Relaxed structures from a DFT study of S substituting for Si at the (114)[1-10] symmetric tilt grain boundary in C11b MoSi2

They can include metastable forms and reference structures, such as a clean host or a free molecule. Learned potentials proposed many of the starting structures, and made any amorphous part.

A slab (48 Mo, 1 S and 95 Si atoms, net moment 0.4 μB), relaxed in r2SCAN with the first 24 atoms held:
144
Lattice="6.792 -5.9819 0 6.792 5.9819 0 0 0 35.92" pbc="T T F"
Si 2.052 0.13 16.226
Si 6.58 0.13 16.226
Si 11.108 0.13 16.226
Si 6.548 -2.53 16.537
Si 4.284 3.452 16.537
Si 8.812 3.452 16.537
Mo 6.553 -5.111 17.121
Mo 4.289 0.871 17.121
Mo 8.817 0.871 17.121
Si 4.532 -1.551 17.494
Si 9.06 -1.551 17.494
Si 6.796 4.431 17.494
Si 7.612 -3.339 18.455
Si 5.348 2.643 18.455
Si 9.876 2.643 18.455
Mo 2.321 -0.945 18.718
Mo 6.849 -0.945 18.718
Mo 11.377 -0.945 18.718
Si 2.659 1.523 19.21
Si 7.187 1.523 19.21
Si 11.715 1.523 19.21
Si 4.719 -1.729 19.872
Si 9.247 -1.729 19.872
Si 6.983 4.253 19.872
Si 4.06 -2.68 6.529
Si 6.324 3.265 6.498
Mo 2.035 0.924 6.905
Mo 6.59 0.889 6.915
Mo 11.079 0.913 6.908
Si 1.997 -1.51 7.24
Si 6.607 -1.648 7.292
Si 11.036 -1.612 7.276
Si 6.571 -4.213 7.648
Si 4.303 1.743 7.681
Si 8.829 1.742 7.654
Mo 4.34 -0.816 8.266
Mo 8.838 -0.768 8.293
Mo 6.548 5.164 8.259
Si 8.834 -3.305 8.659
Si 4.35 -3.409 8.811
Si 6.592 2.577 8.8
Si 2.054 0.079 9.22
Si 6.574 0.032 9.258
Si 11.106 0.04 9.25
Mo 6.57 -2.515 9.738
Mo 4.323 3.47 9.73
Mo 8.842 3.484 9.701
Si 6.586 -5.055 10.2
Si 4.309 0.929 10.203
Si 8.846 0.913 10.21
Si 8.845 -1.655 10.681
Si 4.317 -1.644 10.688
Si 6.578 4.336 10.685
Mo 2.05 1.773 11.211
Mo 6.584 1.767 11.228
Mo 11.101 1.77 11.231
Si 2.051 -0.787 11.7
Si 6.584 -0.794 11.711
Si 11.105 -0.79 11.708
Si 6.581 -3.365 12.184
Si 4.315 2.618 12.181
Si 8.844 2.623 12.178
Mo 4.315 0.061 12.679
Mo 8.844 0.061 12.687
Mo 13.371 0.06 12.678
Si 4.315 -2.51 13.211
Si 8.842 -2.508 13.205
Si 6.577 3.473 13.209
Si 2.051 0.909 13.667
Si 6.579 0.902 13.681
Si 11.106 0.902 13.682
Mo 2.054 -1.633 14.179
Mo 6.581 -1.637 14.184
Mo 11.111 -1.636 14.182
Si 6.582 -4.228 14.678
Si 4.316 1.754 14.677
Si 8.845 1.756 14.676
Si 4.31 -0.773 15.113
Si 8.84 -0.775 15.114
Si 6.577 5.209 15.112
Mo 4.326 -3.342 15.63
Mo 8.855 -3.342 15.626
Mo 6.591 2.64 15.628
Mo 7.046 -5.198 20.285
Mo 4.782 0.783 20.286
Mo 9.31 0.784 20.286
Si 6.971 -2.633 20.779
Si 4.708 3.351 20.783
Si 9.236 3.35 20.784
Si 2.489 -0.048 21.235
Si 7.017 -0.045 21.235
Si 11.544 -0.048 21.235
Mo 4.739 -3.474 21.735
Mo 9.266 -3.474 21.734
Mo 7.003 2.509 21.736
Si 4.745 -0.903 22.271
Si 9.273 -0.901 22.273
Si 7.01 5.083 22.279
Si 7.003 -4.333 22.708
Si 4.739 1.651 22.712
Si 9.268 1.652 22.714
Mo 2.487 -1.769 23.217
Mo 7.013 -1.768 23.218
Mo 11.54 -1.769 23.215
Si 2.481 0.786 23.736
Si 7.009 0.796 23.737
Si 11.535 0.786 23.737
Si 4.744 -2.625 24.202
Si 9.278 -2.623 24.199
Si 7.014 3.363 24.199
Mo 0.217 -0.053 24.699
Mo 4.75 -0.065 24.693
Mo 9.273 -0.061 24.694
Si 7.008 -3.504 25.183
Si 4.749 2.52 25.228
Si 9.279 2.52 25.235
Si 2.479 -0.895 25.724
Si 7.014 -0.905 25.689
Si 11.543 -0.897 25.718
Mo 2.474 1.648 26.182
Mo 11.542 1.648 26.192
Mo 7.011 1.666 26.176
Si 4.755 -1.78 26.691
Si 9.267 -1.775 26.689
Si 7.011 4.229 26.702
Si 4.748 0.766 27.103
Si 9.298 0.772 27.119
Si 7.033 -5.183 27.178
Mo 4.73 3.347 27.637
Mo 9.283 3.349 27.648
Mo 7.026 -2.625 27.705
Si 7.004 0.031 28.185
Si 2.483 -0.076 28.314
Si 11.516 -0.123 28.264
Si 9.279 -3.48 28.618
Si 4.648 -3.448 28.643
Si 6.957 2.623 28.684
Mo 4.876 -0.92 29.047
Mo 9.15 -0.931 29.05
Mo 7.009 5.116 29.058
Si 4.602 1.469 29.431
Si 8.986 1.474 29.433
Si 6.646 -4.423 29.536
S 6.965 -1.887 30.084

A slab (48 Mo and 96 Si atoms, net moment 0.4 μB), relaxed in r2SCAN with the first 24 atoms held:
144
Lattice="6.792 -5.9819 0 6.792 5.9819 0 0 0 35.92" pbc="T T F"
Si 2.052 0.13 16.226
Si 6.58 0.13 16.226
Si 11.108 0.13 16.226
Si 6.548 -2.53 16.537
Si 4.284 3.452 16.537
Si 8.812 3.452 16.537
Mo 6.553 -5.111 17.121
Mo 4.289 0.871 17.121
Mo 8.817 0.871 17.121
Si 4.532 -1.551 17.494
Si 9.06 -1.551 17.494
Si 6.796 4.431 17.494
Si 7.612 -3.339 18.455
Si 5.348 2.643 18.455
Si 9.876 2.643 18.455
Mo 2.321 -0.945 18.718
Mo 6.849 -0.945 18.718
Mo 11.377 -0.945 18.718
Si 2.659 1.523 19.21
Si 7.187 1.523 19.21
Si 11.715 1.523 19.21
Si 4.719 -1.729 19.872
Si 9.247 -1.729 19.872
Si 6.983 4.253 19.872
Si 4.06 -2.68 6.529
Si 6.324 3.265 6.498
Mo 2.036 0.924 6.905
Mo 6.591 0.889 6.915
Mo 11.079 0.913 6.908
Si 1.996 -1.51 7.24
Si 6.607 -1.649 7.291
Si 11.036 -1.612 7.276
Si 6.571 -4.213 7.647
Si 4.303 1.744 7.681
Si 8.829 1.742 7.653
Mo 4.34 -0.815 8.265
Mo 8.838 -0.768 8.293
Mo 6.548 5.164 8.258
Si 8.834 -3.305 8.659
Si 4.35 -3.409 8.81
Si 6.592 2.577 8.8
Si 11.106 0.04 9.25
Si 2.054 0.079 9.22
Si 6.574 0.032 9.258
Mo 6.57 -2.515 9.738
Mo 4.323 3.471 9.729
Mo 8.842 3.484 9.7
Si 6.586 -5.055 10.199
Si 4.309 0.929 10.203
Si 8.846 0.913 10.21
Si 8.845 -1.655 10.681
Si 4.317 -1.644 10.688
Si 6.578 4.336 10.685
Mo 2.05 1.773 11.211
Mo 6.584 1.767 11.228
Mo 11.101 1.77 11.23
Si 2.051 -0.787 11.7
Si 6.585 -0.794 11.711
Si 11.105 -0.79 11.708
Si 6.581 -3.365 12.184
Si 4.315 2.618 12.18
Si 8.844 2.623 12.177
Mo 4.315 0.061 12.679
Mo 8.844 0.061 12.686
Mo 13.371 0.061 12.678
Si 4.315 -2.51 13.211
Si 8.842 -2.508 13.204
Si 6.577 3.473 13.209
Si 2.051 0.909 13.667
Si 6.579 0.902 13.681
Si 11.106 0.902 13.681
Mo 2.054 -1.633 14.178
Mo 6.581 -1.637 14.184
Mo 11.111 -1.636 14.182
Si 6.582 -4.228 14.678
Si 4.316 1.754 14.677
Si 8.845 1.756 14.676
Si 4.31 -0.773 15.112
Si 8.839 -0.775 15.114
Si 6.576 5.209 15.112
Mo 4.327 -3.342 15.629
Mo 8.855 -3.342 15.625
Mo 6.591 2.641 15.628
Mo 7.046 -5.2 20.28
Mo 4.782 0.784 20.281
Mo 9.31 0.784 20.281
Si 6.971 -2.633 20.78
Si 4.709 3.349 20.784
Si 9.235 3.349 20.785
Si 2.488 -0.049 21.237
Si 7.016 -0.045 21.238
Si 11.544 -0.049 21.237
Mo 4.739 -3.475 21.729
Mo 9.267 -3.476 21.728
Mo 7.003 2.51 21.735
Si 4.746 -0.903 22.273
Si 9.272 -0.902 22.273
Si 7.009 5.081 22.281
Si 7.004 -4.336 22.709
Si 4.74 1.649 22.714
Si 9.268 1.649 22.716
Mo 2.486 -1.772 23.216
Mo 7.014 -1.77 23.205
Mo 11.543 -1.772 23.214
Si 2.479 0.786 23.736
Si 7.009 0.794 23.746
Si 11.538 0.785 23.736
Si 4.743 -2.628 24.2
Si 9.278 -2.629 24.198
Si 7.013 3.359 24.214
Mo 0.219 -0.059 24.695
Mo 4.746 -0.063 24.684
Mo 9.277 -0.064 24.684
Si 7.009 -3.499 25.189
Si 4.75 2.512 25.234
Si 9.275 2.512 25.241
Si 2.477 -0.902 25.721
Si 7.011 -0.9 25.695
Si 11.544 -0.907 25.716
Mo 2.49 1.636 26.174
Mo 11.53 1.634 26.176
Mo 7.013 1.662 26.2
Si 4.762 -1.781 26.683
Si 9.264 -1.783 26.683
Si 7.011 4.234 26.719
Si 4.715 0.76 27.113
Si 9.295 0.76 27.12
Si 7.021 -5.159 27.204
Mo 7.01 -2.629 27.573
Mo 4.746 3.338 27.654
Mo 9.285 3.333 27.669
Si 7.013 -0.068 28.236
Si 11.561 -0.085 28.256
Si 2.464 -0.043 28.302
Si 9.259 -3.463 28.63
Si 4.738 -3.447 28.632
Si 7.018 2.661 28.739
Mo 4.796 -0.941 29.049
Mo 9.225 -0.954 29.054
Mo 7.016 5.151 29.055
Si 4.991 1.436 29.425
Si 9.071 1.429 29.44
Si 6.809 -4.286 29.652
Si 7.011 -1.887 30.081
